| compound | space group | system | theory | result |
|---|---|---|---|---|
| PtBiSb | P2₁3 | - | r2SCAN | calculated band gap 0.00 eV |
| HgW₂Se₂S₂ | Pm | - | r2SCAN | volume 21.7 Å³ per atom |
| ScGaO₃ | Pnma | - | HSEsol | net magnetic moment 0.00 μB per atom |
| GeSi₉ | I4̄ | - | the study of doping limits (r2SCAN, against HSE06's band edges) | p-type doping limit above the valence-band top -1.41 eV; n-type doping limit below the conduction-band bottom -1.27 eV |
| antiperovskite Ni₃ZnN | - | (1 0 0) face, spin-restricted | r2SCAN | surface energy 1.62 J/m² |
| Li₁₂CH₁₆ | I4̄3m | - | r2SCAN | density 0.70 g/cm³; energy above competing phases 95 meV/atom; cohesive energy 2.54 eV/atom |
| Sc2Ge3Br12 | Pm | - | r2SCAN+rVV10 | bulk modulus 16 GPa |
| CaFe2O4-type BaGd₂O₄ | - | interstitial He | r2SCAN | binding energy of one added He atom -1.19 eV; volume that one added He atom takes up 3.7 Å³; change of the cell's net moment with one He atom added 0.00 μB |
| MgAlO(BO₃) | Pnma | (2 1 0) face | r2SCAN | surface energy 0.94 J/m² |
| Ce₂AsO₂ | P3̄m1 | - | the RPA on the volume (on r2SCAN's orbitals) | volume by the RPA 18.77 Å³ per atom |
| AgHg₂GaTe₄ | I4̄2m | - | HSE06+D3 | calculated least direct gap 0.73 eV; calculated band gap with spin-orbit coupling 0.45 eV; density 7.22 g/cm³; energy above competing phases 4 meV/atom |
| CaSm₂Gd₅N₈ | I4/mmm | (0 0 1) face | r2SCAN | surface energy 0.97 J/m² |
| TbBiTe | P4/nmm | (1 0 1) face | r2SCAN+rVV10 | surface energy 0.72 J/m² |
| Mg₄Sc₅In₃S₁₆ | R3̄m | - | HSE06 | calculated least direct gap 2.95 eV; calculated band gap with spin-orbit coupling 2.83 eV |
| Zr₂O₂SeS | P4mm | interstitial H | r2SCAN+rVV10, against HSE06's band edges | defect's donor level, below the conduction-band bottom 0.10 eV; defect's acceptor level, above the valence-band top 1.37 eV; defect's deepest level, from the nearer band edge 0.10 eV; formation energy of interstitial H⁺ at the valence-band top 1.27 eV |
| CaSc₈SiS₁₀ | P1̄ | - | r2SCAN | bulk modulus 74 GPa |
| HfZrCN | P4/mmm | - | r2SCAN | density 10.00 g/cm³; energy above competing phases 1 meV/atom; cohesive energy 7.69 eV/atom; states at Fermi level 0.22 per eV per atom |
| Ta₅Os₈Ir₂₇ | P6̄m2 | (0001) face | r2SCAN | surface energy 2.41 J/m² |
| Ba₂SrFe₂TiO₈ | P4/mmm | (1 0 2) face | r2SCAN+U | surface energy 1.08 J/m² |
| LiMgAl4V6O16 | R-3m | - | r2SCAN | formation energy -2.87 eV per atom |
| Al₄As₂Se₃ | Imm2 | - | r2SCAN | volume 24.3 Å³ per atom |
| LiMgAl₂SbTe₃ | Cm | - | r2SCAN+rVV10 | calculated band gap 1.80 eV |
| TiVO4 | C2/m | - | r2SCAN+U | free energy of adsorbed OH 0.54 eV; overpotential of oxygen evolution 1.00 V; free energy of the step from OH to O 1.25 eV; distance from 1.6 eV of the free energy of the step from OH to O 0.35 eV |
| Mn₂RuCu | P4/mmm | - | r2SCAN | net magnetic moment 0.00 μB per atom |